Calculated properties

Formula, System, Method, Remark, ¹⁷O quadrupolar coupling constant C_Q [MHz]
melt-quenched amorphous InGaZnO4 (quench rate 270 K/ps), "O atom (bonded to 3 In; 3.57 Å from the defect) at interstitial H (charge +1; as a hydroxyl; nearest metals Zn at 2.6 Å, Ga at 2.7 Å, In at 2.7 Å, Zn at 2.7 Å and Zn at 2.8 Å)", HSE06 on r²SCAN geometries, such values missed their lab check; a learned potential made the glass, 4.20